DFT results

crystal, space group, case, functional, remark, result
Co21Sn2B6, Fm-3m, "double counting: fixed, bands: pbesol, kelvin: 300", "PBEsol+DMFT at 300 K with a fixed double counting, paramagnetic", -, DMFT spectral gap in the paramagnetic state 0.0 eV; DMFT mass enhancement 1/Z 1.88; γ_DMFT per f.u. 281.7 mJ/(mol K²); largest long-lived local moment along one axis in paramagnetic DMFT 0.42 μB; maximum instantaneous local moment along a single axis (DMFT) 1.64 μB
Co3Al2B2, Cmmm, -, "r2SCAN+DMFT at 600 K with a fixed double counting, paramagnetic", -, DMFT spectral gap in the paramagnetic state 0.0 eV; DMFT mass enhancement 1/Z 1.35; γ_DMFT per f.u. 13.2 mJ/(mol K²); maximum instantaneous local moment along a single axis (DMFT) 1.36 μB; largest long-lived local moment along one axis in paramagnetic DMFT 0.20 μB
MnFeAs, P-62m, -, "r2SCAN+DMFT at 600 K with a fixed double counting, paramagnetic", -, DMFT spectral gap in the paramagnetic state 0.0 eV; maximum instantaneous local moment along a single axis (DMFT) 3.59 μB; largest long-lived local moment along one axis in paramagnetic DMFT 3.39 μB
rhombohedral Fe8Al3, R-3m, -, "PBEsol+DMFT at 600 K with a fixed double counting, paramagnetic", -, DMFT spectral gap in the paramagnetic state 0.0 eV; maximum instantaneous local moment along a single axis (DMFT) 2.59 μB; largest long-lived local moment along one axis in paramagnetic DMFT 2.28 μB
orthorhombic Ti3Mn, Immm, -, "PBEsol+DMFT at 600 K with a fixed double counting, paramagnetic", -, DMFT spectral gap in the paramagnetic state 0.0 eV; DMFT mass enhancement 1/Z 1.20; γ_DMFT per f.u. 9.4 mJ/(mol K²); maximum instantaneous local moment along a single axis (DMFT) 1.83 μB; long-time μ_loc (DMFT) 0.13 μB
tetragonal Fe5Ga3Ge2, P4/mmm, "double counting: fixed, bands: r2scan, kelvin: 600", "r2SCAN+DMFT at 600 K with a fixed double counting, paramagnetic", -, DMFT spectral gap in the paramagnetic state 0.0 eV; largest long-lived local moment along one axis in paramagnetic DMFT 1.85 μB; maximum instantaneous local moment along a single axis (DMFT) 2.34 μB
PrCo2In, Pmma, -, "PBEsol+DMFT at 600 K with a fixed double counting, paramagnetic", 4f levels left out; 4f moments left out, DMFT spectral gap in the paramagnetic state 0.0 eV; DMFT mass enhancement 1/Z 2.25; γ_DMFT per f.u. 54.0 mJ/(mol K²); instantaneous on-site magnetic moment m_inst (DMFT) 1.633 μB; long-time μ_loc (DMFT) 0.88 μB
orthorhombic FeCo14Ga, Cmmm, -, "r2SCAN+DMFT at 600 K with a fixed double counting, paramagnetic", -, DMFT spectral gap in the paramagnetic state 0.0 eV; maximum instantaneous local moment along a single axis (DMFT) 2.67 μB; largest long-lived local moment along one axis in paramagnetic DMFT 2.39 μB